DFT results

a 5-atom Au cluster on monolayer 1T-HfS2 (unreacted with the surface) was studied in r²SCAN+rVV10 (remark: this method missed its lab check; the flat form isn't level), where its energy of the heaped or upright form less the flat-lying form equals -0.56 eV. Within r²SCAN, Zn-site Zr (ZrZn) in ZnO (charge +2) (remark: such values missed their lab check, which had only other elements) is found to have a Zn 2p ΔBE (initial state, defective minus perfect crystal, 6-atom average at 3.3 Å from the defect center) of 1.05 eV and a Zn 2p ΔBE (initial state, defective minus perfect crystal, 4-atom average at 3.4 Å from the defect center) of 1.03 eV.